First-principles data

Formula & Symmetry & Method & Mean atomic volume [A^3/atom] \\
\hline
ErGdAl6 & R3m & PBE+U & 20 \\